First-principles data

wurtzite gallium(III) nitride, F$_{N}$-In$_{Ga}$ pair, charge +1, spin 1/2, about Cs symmetry, nucleus: Ga with 4 N at 1.93 to 1.95 Å, 3.26 Å from the atom with the most spin, mean of 2 alike by r2SCAN on HSE06 geometries (remark: this charge is never the stable one) → net spin on the atom (in its Voronoi cell) 0.006 electrons
HZO (Pc), Ga$_{Hf}$-Ti$_{Hf}$ pair, polar orthorhombic phase, Hf and Zr in alternate (001) planes, charge 0, spin 1/2, about C1 symmetry, nucleus: Ti with 7 O at 1.85 to 2.38 Å, part of the defect, 1.85 Å from the atom with the most spin by r2SCAN on HSE06 geometries (remark: a lower, rearranged state exists) → net spin on the atom (in its Voronoi cell) -0.030 electrons
o-hafnium dioxide (Pca2$_1$), Y$_{Hf}$-V$_{O}$ pair, charge +2, spin 1/2, on the O site with 3 Hf at a mean 2.10 Å, about C1 symmetry, nucleus: Hf with 7 O at 2.01 to 2.25 Å, 3.09 Å from the atom with the most spin by DD-PBE0 on HSE06 geometries (remark: the electron may be partly the host's own) → net spin on the atom (in its Voronoi cell) -0.006 electrons
zinc-blende GaAs (F-43m), O on As's site next to Sn on Ga's site, charge +1, spin 1/2, about C3v symmetry, nucleus: As with 4 Ga at 2.44 to 2.46 Å, 4.81 Å from the atom with the most spin, mean of 3 alike by PBEsol on HSE06 geometries (remark: this charge is never the stable one) → net spin on the atom (in its Voronoi cell) 0.003 electrons
m-zirconium oxide, C$_{O}$-Ti$_{Zr}$ pair, charge +1, spin 1/2, on the O site with 3 Zr at a mean 2.09 Å, about C1 symmetry, nucleus: Zr with 6 O at 2.04 to 2.28 Å and 1 C at 2.39 Å, 2.39 Å from the atom with the most spin by r2SCAN on HSE06 geometries (remark: this charge is never the stable one) → net spin on the atom (in its Voronoi cell) 0.011 electrons
4H-SiC (P63mc), F on C's site next to Mg on Si's site, 4H polytype, charge 0, spin 1/2, on the hexagonal site of C and the quasi-cubic site of Si, about C1 symmetry, nucleus: Si with 4 C at 1.87 to 1.90 Å, 3.11 Å from the atom with the most spin by DD-PBE0 on HSE06 geometries (remark: this charge is never the stable one) → net spin on the atom (in its Voronoi cell) 0.009 electrons
zinc-blende indium(III) phosphide (F$\bar{4}$3m), O$_{P}$-Si$_{In}$ pair, charge +1, spin 1/2, about Cs symmetry, nucleus: P with 4 In at 2.54 to 2.57 Å, 2.54 Å from the atom with the most spin, mean of 2 alike by DD-PBE0 on HSE06 geometries (remark: this charge is never the stable one) → net spin on the atom (in its Voronoi cell) 0.051 electrons
bixbyite In2O3 (Ia-3), W on In's site next to a vacancy of In, charge +1, spin 1/2, on the In site with 6 O at a mean 2.18 Å and the In site with 6 O at a mean 2.19 Å, about C1 symmetry, nucleus: In with 6 O at 2.10 to 2.27 Å, 2.22 Å from the atom with the most spin by HSE06 (remark: this charge is never the stable one) → net spin on the atom (in its Voronoi cell) -0.006 electrons, net s spin on the atom (in its PAW sphere) -0.003 electrons, net p spin on the atom (in its PAW sphere) -0.006 electrons, net d spin on the atom (in its PAW sphere) -0.001 electrons
hexagonal La2O3 (P-3m1), Hf on La's site next to Hf on La's site, charge +1, spin 1/2, about C1 symmetry, nucleus: Hf with 5 O at 2.02 to 2.12 Å, part of the defect and with the most spin by r2SCAN on HSE06 geometries (remark: this charge is never the stable one) → net spin on the atom (in its Voronoi cell) 0.119 electrons
zinc-blende gallium(III) phosphide, Si$_{Ga}$-H$_{i}$ pair, charge +1, spin 1/2, about C3v symmetry, nucleus: Ga with 4 P at 2.35 to 2.36 Å, 5.68 Å from the atom with the most spin, mean of 3 alike by HSE06 (remark: this charge is never the stable one) → net spin on the atom (in its Voronoi cell) 0.007 electrons, net s spin on the atom (in its PAW sphere) 0.002 electrons, net p spin on the atom (in its PAW sphere) 0.005 electrons
θ-aluminium oxide (C2/m), Hf$_{Al}$ defect, charge 0, spin 1/2, on the Al site with 6 O at a mean 1.93 Å, about Cs symmetry, nucleus: Hf with 6 O at 2.04 to 2.25 Å, part of the defect and with the most spin by PBEsol on HSE06 geometries → net spin on the atom (in its Voronoi cell) 0.365 electrons
α-quartz silicon dioxide, S$_{O}$-Sn$_{Si}$ pair, charge +3, spin 1/2, about C1 symmetry, nucleus: Sn with 3 O at 1.91 to 2.24 Å and 1 Si at 2.62 Å, part of the defect, 3.54 Å from the atom with the most spin by DD-PBE0 on HSE06 geometries → net spin on the atom (in its Voronoi cell) 0.001 electrons
magnesia (Fm$\bar{3}$m), Au$_{Mg}$ defect, charge 0, spin 1/2, about D4h symmetry, nucleus: Au with 6 O at 2.19 to 2.37 Å, part of the defect and with the most spin by DD-PBE0 on HSE06 geometries → net spin on the atom (in its Voronoi cell) 0.564 electrons
rutile titania (P4$_2$/mnm), Tc$_{Ti}$ defect, charge -2, spin 3/2, about Cs symmetry, nucleus: Tc with 6 O at 1.97 to 2.06 Å, part of the defect and with the most spin by DD-PBE0 on HSE06 geometries (remark: this charge is never the stable one) → net spin on the atom (in its Voronoi cell) 1.646 electrons
diamond cubic silicon, S$_{Si}$-S$_{Si}$ pair, charge +1, spin 1/2, about D3d symmetry, nucleus: Si with 4 Si at 2.35 to 2.37 Å, 2.36 Å from the atom with the most spin, mean of 12 alike by PBEsol on HSE06 geometries (remark: probably depends on the cell's size; sensitive to the k-mesh) → net spin on the atom (in its Voronoi cell) 0.010 electrons
zircon-type ZrSiO$_4$, N$_{O}$-P$_{Si}$ pair, charge -1, spin 1/2, about C1 symmetry, nucleus: O with 1 Si at 1.61 Å and 2 Zr at 2.19 to 2.22 Å, 2.22 Å from the atom with the most spin by r2SCAN on HSE06 geometries (remark: this charge is never the stable one) → net spin on the atom (in its Voronoi cell) 0.031 electrons
wurtzite aluminum nitride (P6$_3$mc), Mo$_{Al}$ defect, charge -1, spin 2, about C1 symmetry, nucleus: Al with 4 N at 1.86 to 1.91 Å, 3.17 Å from the atom with the most spin by r2SCAN on HSE06 geometries → net spin on the atom (in its Voronoi cell) 0.019 electrons
diamond (carbon), Mg$_{C}$-Sn$_{C}$ pair, charge +1, spin 1/2, about Cs symmetry, nucleus: C with 4 C at 1.52 to 1.55 Å, 2.37 Å from the atom with the most spin, mean of 4 alike by r2SCAN on HSE06 geometries → net spin on the atom (in its Voronoi cell) 0.017 electrons
sinoite (disilicon dinitride oxide), F$_{O}$-N$_{O}$ pair, charge +1, spin 1/2, about Cs symmetry, nucleus: Si with 1 O at 1.62 Å and 3 N at 1.71 to 1.74 Å, 4.18 Å from the atom with the most spin, mean of 2 alike by DD-PBE0 on HSE06 geometries → net spin on the atom (in its Voronoi cell) 0.002 electrons